DFT results

Ge4STe3 in Cm, neutral H interstitial, 32-atom cell, from the pure elements by rev-vdW-DF2 (remark: doubtful: it includes the strain energy of another functional's geometry) => formation energy 1.2 eV
hexagonal S2 Se2 Ta1 W1 in P-6m2, neutral vacant W site, 24-atom cell, from the pure elements by PBE+D3(BJ) => formation energy 6.0 eV
InGaAsSb in P3m1, neutral In-on-Ga antisite, 36-atom cell, from the pure elements by GGA-PBEsol => formation energy 0.2 eV
InGa4AlP6 in P1, neutral In interstitial, 24-atom cell, from the pure elements by GGA-PBE (remark: doubtful: it includes the strain energy of another functional's geometry) => formation energy 3.9 eV